First-principles data

DFT (PBEsol) gives wurtzite ZnO with Sr on 8.33% of the cation sites (stress-free, one quasi-random Zn44Sr4O48 cell) (remark: not checked against measurements) a c-axis longitudinal speed of sound under open-circuit conditions of 6.02 km/s.
DFT (r2SCAN) gives a V_O defect in the Ti3AlC(001)–a-HfO2–Ti3AlC(001) sandwich (within the amorphous HfO2 layer, d = 9.2 Å from the electrode's outermost plane, interface 1, 4 Hf neighbours, 7.2×10¹³ cm^-2) (remark: one site in one model; not checked against measurements) a formation energy with EF at the electrode Fermi level, relative to O2 molecules of 6.60 eV, an energy to transfer this site's O into an inner interstitial site of the electrode (negative if energetically favourable) of 2.24 eV, a gettering energy of this site's O at pre-existing C vacancies in the electrode (negative = favorable) of 0.74 eV and an energy to move O from this site to the nearer interface (negative if favorable) of 1.68 eV.
HSE06-D3(BJ)//r²SCAN+rVV10 predicts that the etch step (*O)3SiBr + H2O(g) → (*O)2SiBr(OH) + *OH (H2O breaking the Si-O back bond) on α-cristobalite SiO2(101) with 4.9 single silanols per nm² (1.63 nm² cell) (remark: not checked against measurements) has a ΔE_ads prior to reaction (< 0 when bound) of -0.60 eV, an E(product) − E(separated reactants) of 1.03 eV and a net energy change from non-interacting reactants to product at the preferred site among those tested of -0.07 eV.
harmonic transition-state theory on optB88-vdW//rev-vdW-DF2 predicts that the elementary step SiF3CH3* + * → CH3* + SiF3* on Si-terminated CoSi2(111) (remark: the same calculation in rev-vdW-DF2 missed its lab check on barriers) has a log10(kf/s⁻¹) at 200 °C of -11.0, a log10(kf/s⁻¹) at 300 °C of -7.1, a log10(kf/s⁻¹) at 400 °C of -4.4, a log10 of the reverse rate coefficient in s⁻¹ per surface site at 300 °C, for unit coverages of the reacting species of -9.6 and a reactive sticking coefficient at 300 °C (log10) of -19.7.
rev-vdW-DF2 predicts that Ta(HBr)(NH2)Br* on the N-terminated ε-TaN(10-11) surface has a nearest surface N distance from adsorbate Ta of 1.99 Å, a d_min(Ta_ads-Ta_surf) of 2.79 Å, a nearest surface Ta distance from adsorbate N of 2.17 Å, a longest tantalum-bromine bond length in the adsorbate of 2.84 Å, an intra-adsorbate Br–H bond length of 1.48 Å and an intra-adsorbate Ta–N bond length of 2.17 Å.
DFT (PBEsol) gives rock-salt MgO with 4 Be for Mg in 16 formula units (one quasi-random cell, (001) film at 0% biaxial strain, space group P1) (remark: not checked against measurements) an energy of the strained cell relative to the stress-free cell of 0.0 meV per formula unit and an avg. in-plane stress (tensile +, compressive −) of 0.0 GPa.
PBEsol (partly with r²SCAN force constants) + T-matrix and Boltzmann transport predicts that boron substituting for zinc in GaInO4Zn in R3m (ordered approximant, 1e20 defects/cc, each with charge +1, excl. free-carrier scattering, directional avg.) (remark: the same calculation in r2SCAN missed its lab check on dopants that give free carriers; the defect's scattering is probably a little low; the real, disordered material conducts heat much less well; probably a little high, from the phonon mesh) has a lattice thermal conductivity suppression (1 − κL/κL,0) at room temperature of 20 % and a 300 K thermal resistivity rise due to defects of 11 m K/kW.
r²SCAN+rVV10 predicts that one Ni atom on free-standing monolayer 1H-MoS2 with one S vacancy in the upper face, at 6% biaxial tension (where it lands from above) has a Bader charge of Ni of -0.02 e, a Hirshfeld moment on Ni of 0.33 μ_B, a spin moment of the whole cell (N↑ − N↓) of 0 μ_B and a shortest nickel–molybdenum distance of 2.53 Å.
harmonic transition-state theory on rev-vdW-DF2 gives the reaction Mo((CH3)3CN)2(N(CH3)2)2* → Mo((CH3)3CN)2(CH3NCH2)(N(CH3)2)* + H* on Mo(110) precovered with 9.1 O per nm² (surface cell area 1.75 nm²) (remark: this method missed its lab check on clean surfaces' barriers; the layer rearranges into a higher form than its reference, and a lower one may exist; the barrier may be too high, as the path starts above the reactants' lowest state; may be too fast, as any rise to the separated fragments isn't counted) a log10(kf/s⁻¹) at 200 °C of 7.9, a log10(kf/s⁻¹) at 300 °C of 8.8 and a log10(kf/s⁻¹) at 400 °C of 9.4.
transition-state theory on r²SCAN+rVV10 predicts that tricarbonyl(trimethylenemethane)ruthenium adsorbed on a full inhibitor layer of methanesulfonic acid (bound by MeSO3H + NH2* → CH3SO3* + NH3; 3.4 per nm²), less one molecule per cell, on non-crystalline Si3N4 with 4.3 surface NH2 and 4.3 surface NH per square nanometer (1.16 nm² supercell) (remark: not checked against measurements; one patch of a glass that a learned potential made; the slab has a lower form; with estimated vibrations) has an Arrhenius activation energy for molecular desorption (250 °C) of 0.56 eV, a log10 of the desorption prefactor of the molecularly adsorbed species in s⁻¹ at 250 °C of 17.6, a common logarithm of k_des in s⁻¹ for the molecularly adsorbed species leaving intact at 150 °C of 10.9, a common logarithm of k_des in s⁻¹ for the molecularly adsorbed species leaving intact at 250 °C of 12.2 and a common logarithm of k_des in s⁻¹ for the molecularly adsorbed species leaving intact at 350 °C of 13.0.
r²SCAN+rVV10//rev-vdW-DF2 predicts that the reaction Ru(C2H5)(Cp)* → Ru(C2H5)* + (Cp)* on Ru(0001) (remark: the same calculation in rev-vdW-DF2 missed its lab check) has an intrinsic activation energy of the surface step, from the adsorbed reactant of 0.41 eV.
scalar-relativistic r²SCAN predicts that an isolated pair of neutral Ca and Y atoms (lowest electronic state found, relative to the separate atoms) (remark: not checked against measurements) has an interaction potential at an internuclear distance of 0.6 Å of 812.4 eV, an interaction potential at an internuclear distance of 0.7 Å of 505.6 eV, an interaction potential at an internuclear distance of 0.8 Å of 322.3 eV, an interaction potential at an internuclear distance of 0.9 Å of 206.7 eV, an interaction potential at an internuclear distance of 1 Å of 135.6 eV and an interaction potential at an internuclear distance of 1.1 Å of 91.22 eV.
ωB97M-V//ωB97X-D3(BJ) predicts that the gas-phase dissociative electron attachment e⁻ + SiCpMe → SiMe⁻ + Cp (remark: not checked against measurements) has a thermodynamic threshold (T = 0 K) of 2.36 eV.
r²SCAN+rVV10//rev-vdW-DF2 gives isomerization of the cyclic adsorbate cyclo[CCHCHCHCH]* to ring-opened CHCHCHCHC* on Rh(111) (remark: not checked against measurements; the slab's lower magnetic state isn't used) a reaction energy for separately adsorbed reactants and products of -0.67 eV.
LDA on r²SCAN geometries predicts that slip by 1/2[1-10] on (110) in AuAl2 in Fm-3m (between atomic planes 2.13 Å apart) (remark: not checked against measurements) has an unstable stacking fault energy γ_usf with relaxation only normal to the slip plane of 1441 mJ/m².
r²SCAN + dilute-defect thermodynamics gives cubic OsSi in Pm-3m, No. 221 (Os-rich by 0.2 at.%) (remark: this method missed its lab check on diffusion in compounds; uses lower magnetic states in which it wasn't relaxed) a sum of effective vacancy formation energy and migration energy for diffusion via Os vacancies at 300 °C of 6.53 eV, a sum of effective vacancy formation energy and migration energy for diffusion via Si vacancies at 300 °C of 2.03 eV, an apparent diffusion activation energy at 300 °C, Os antisite–vacancy complex mechanism, formation plus migration of 4.25 eV, an apparent diffusion activation energy at 300 °C, Si antisite–vacancy complex mechanism, formation plus migration of 9.18 eV and an apparent activation energy for interstitial-mediated diffusion at 300 °C, Si interstitial, formation plus migration of 7.71 eV.
r²SCAN+rVV10 gives a free-standing (111) film of 5 cation layers cut from monoclinic (P21/c) HfO2 (with 1 × (O replaced by 2 F) on each face per 49 Å² cell) (remark: not checked against measurements) a ⟨q_Bader⟩ of cations in cation layer 1 (surface layer = 1, average of both faces) of 2.66 e, a ⟨q_Bader⟩ of cations in cation layer 2 (surface layer = 1, average of both faces) of 2.65 e and a ⟨q_Bader⟩ of cations in cation layer 3 (surface layer = 1, average of both faces) of 2.65 e.
DFT-LDA predicts that antipolar Hf0.5Zr0.5O2, orthorhombic, SG 61 (Pbca) (on a (001) polar-phase template at -2% epitaxial strain, in its own energetically favored orientation, one Hf16Zr16O64 quasirandom configuration) (remark: not checked against measurements) has a shortest axis of the pseudocubic unit cell of 4.897 Å, a length of the middle pseudocubic axis of 5.094 Å and a largest of the three pseudocubic cell lengths of 5.198 Å.
scalar-relativistic Hartree-Fock gives the isolated neutral Nb–Hg diatomic system (state: lowest found, energy reference: free atoms) (remark: not checked against measurements) an interaction potential at an internuclear distance of 0.35 Å of 10991.8 eV, an interaction potential at an internuclear distance of 0.4 Å of 7564.3 eV, an interaction potential at an internuclear distance of 0.45 Å of 5283.3 eV, an interaction potential at an internuclear distance of 0.5 Å of 3763.4 eV, an interaction potential at an internuclear distance of 0.6 Å of 2062.5 eV and an interaction potential at an internuclear distance of 0.7 Å of 1206.8 eV.
transition-state theory on r²SCAN+rVV10 gives the reaction BuPO3H2 → O2P(OH)Bu* + H* (by O-H scission; BuPO3H2 = butylphosphonic acid) on amorphous Ta2O5 with 4.7 OH per nm² (1.27 nm² cell, gas at 10 Pa) (remark: this method missed its lab check on sticking probabilities; one patch of a glass that a learned potential made; the slab has a lower form; with estimated vibrations) a log10(ν / s⁻¹) of the reaction out of the adsorbed state at 250 °C of 13.6 and a log10 of the first-order rate constant for reaction of the adsorbed species, in s⁻¹, at 250 °C of 10.9.
PBE0-D3(BJ)/SMD//B3LYP-D4 with no outer waters and a literature proton hydration energy predicts that the cathodic half-reaction converting [RuF(OH)2(H2O)3]⁺ to neutral [RuF(OH)2(H2O)3] in aqueous media (remark: the same calculation in ωB97M-V/SMD missed its lab check; the method's mean absolute error on like measurements is 0.38 V) has a standard-state reduction potential referenced to SHE of 0.52 V.
optB88-vdW on rev-vdW-DF2 geometries gives an ordered monolayer of the carboxylic acid C12H24O2 (R-COOH → RCOO* + H*, R = undecyl, H* on a surface anion) on pristine α-Al2O3(0001) (coverage 3.41 molecules nm⁻², 2 per surface cell) (remark: this kind of calculation missed its lab check; such changes were mostly too negative) a vacuum level shift ΔE_vac on coating, excluding band bending of -0.91 eV.
ωB97M-V//ωB97X-D3(BJ) gives the splitting of a free AlHF molecule into neutral AlF and H fragments (remark: not checked against measurements) a BDE at 0 K of 1.22 eV.
DFT (r2SCAN) predicts that polar orthorhombic (Pca21) ZrO2 with uncompensated vacancies on 3.12% of the O sites ((001) film at 0% biaxial strain, Zr32O62 cell) (remark: not checked against measurements) has an orientationally averaged static dielectric constant, clamped cell of 25.8, a film k value (static, out-of-plane, fixed strain) of 27.4, a tr(ε∞)/3 of 5.49, an εaa(0) at fixed strain, a being the long axis of 22.3, an εb at fixed strain (static) of 27.6 and a polar-axis (c) static dielectric constant, strain-clamped of 27.4.